Simulation summary

With r2SCAN meta-GGA, we obtain for hexagonal Sc3RuCoAl4 (P-6) a density of states within about 0.4 eV of the Fermi level of 0.535 states/eV per atom.
Calculations on a (10-10)-oriented slab of Mn2Ge (roughly 14 Å in thickness, outermost Mn sites occupied by Ti) with BLYP yield a density of states within about 0.2 eV of the Fermi level of 0.960 states/eV per atom, a spin polarisation near the Fermi level of -18.05 % and a largest spin moment on one atom of 2.383 μB.